hybrid DFT (HSE06) gives PbLi₈ [No. 139] a density of states within about 0.2 eV of the Fermi level of 0.298 states/eV per atom.
hybrid DFT (HSE06) gives VZr₂Ge₆ [No. 21] a density of states within about 0.2 eV of the Fermi level of 0.287 states/eV per atom.
hybrid DFT (HSE06) gives SnInNiPd [No. 99] (-2.4% uniaxial strain along [001]) a density of states within about 0.2 eV of the Fermi level of 0.259 states/eV per atom and a mean Fermi velocity of 9.370 10⁵ m/s.
DFT (PBEsol) gives TiMnS8 [P422] a density of states within about 0.2 eV of the Fermi level of 0.237 states/eV per atom.
TM gives 1T-PdSe₂ [No. 164] a density of states within about 0.2 eV of the Fermi level of 0.398 states/eV per atom and a mean Fermi velocity of 5.377 10⁵ m/s.
DFT (PBEsol) gives Fe₄PtCo₂ [No. 107] a density of states within about 0.2 eV of the Fermi level of 0.899 states/eV per atom, a spin polarisation near the Fermi level of -21.92 % and a largest spin moment on one atom of 2.837 μB.
mBEEF predicts that TaMn4PtC2 [Immm] has a density of states within about 0.2 eV of the Fermi level of 0.504 states/eV per atom, a spin polarisation near the Fermi level of -26.55 % and a largest spin moment on one atom of 1.504 μB.
hybrid DFT (HSE06) gives PoSe₃ [No. 229] (+0.75% biaxial strain in the (001) plane) a density of states within about 0.2 eV of the Fermi level of 0.562 states/eV per atom and a mean Fermi velocity of 12.67 10⁵ m/s.
DFT (PBEsol) gives Zn₄Ag₅W [No. 123] a density of states within about 0.2 eV of the Fermi level of 0.365 states/eV per atom.
BEEF-vdW gives Ta2Se [P4/nmm] (-3% biaxial strain in the (001) plane, other dimensions held) a density of states within about 0.2 eV of the Fermi level of 0.754 states/eV per atom, an energy relative to the unstrained cell of 37.28 meV/atom and a mean in-plane stress, positive in tension of -10.57 GPa.
DFT (PBEsol) predicts that Ca2GdIr [Cmcm] has a density of states within about 0.2 eV of the Fermi level of 0.611 states/eV per atom, a spin polarisation near the Fermi level of 3.62 % and a largest spin moment on one atom of 6.925 μB.
DFT (r2SCAN) gives L10 CuAu (+0.8% uniaxial strain along [110]) a density of states within about 0.2 eV of the Fermi level of 0.289 states/eV per atom, an energy relative to the unstrained cell of 0.237 meV/atom and a uniaxial stress, positive in tension of 0.598 GPa.
hybrid DFT (HSE06) predicts that SnCu₂BaGe [No. 107] (+1.2% biaxial strain in the (001) plane) has a density of states within about 0.2 eV of the Fermi level of 0.339 states/eV per atom, an energy relative to the unstrained cell of 2.123 meV/atom and a mean in-plane stress, positive in tension of 1.221 GPa.
rev-vdW-DF2 predicts that CrB-type YSi has a density of states within about 0.2 eV of the Fermi level of 0.534 states/eV per atom and a mean Fermi velocity of 4.364 10⁵ m/s.
SCAN predicts that CrV₆Ge [No. 200] (+2.4% uniaxial strain along [001]) has a density of states within about 0.2 eV of the Fermi level of 0.799 states/eV per atom, an energy relative to the unstrained cell of 5.852 meV/atom and a uniaxial stress, positive in tension of 6.693 GPa.
DFT (r2SCAN) gives NiRh2Ge3 [P-3m1] a density of states within about 0.2 eV of the Fermi level of 0.487 states/eV per atom.